Computed values

freestanding Hf0.5Zr0.5O2 membrane with (101) faces and 6 cation layers, derived from the tetragonal P42/nmc polymorph, indexed on a 3.6 × 3.6 × 5.2 Å cell, Hf and Zr in alternate planes, bare, 1 Ca for Hf and 1 O vacancy per 45 Å² cell, dopants in the second cation layer | r²SCAN+rVV10 (remark: not checked against measurements; the doped film is only metastable) | avg. effective CN of Ca 7.8 | avg. bond length (Ca) 2.387 Å | mean Bader charge q_B of calcium 1.60 e | minimum distance between Ca and the oxygen vacancy 4.02 Å | mean per-bond change in bond vector at large distances from the dopants 0.03 Å